Simulation summary

- clean Cu(111) vs. amorphous HfO2 with 6.7 OH/nm², initial uptake of tetrakis(tert-butoxo)hafnium after the inhibitor pyridine (100 Pa; a full layer wherever it stays), 10 Pa precursor partial pressure: transition-state theory on rev-vdW-DF2//r2SCAN+rVV10 (no better than guessing on published processes) (remark: this method missed its lab check on sticking probabilities; first steps on ideal surfaces, not a film's selectivity; one patch of a glass that a learned potential made; this approach missed its lab check on selectivity; uptake on Cu(111) is rough) log10 uptake rate on Cu(111) minus log10 uptake rate on HfO2 at 150 °C -5.1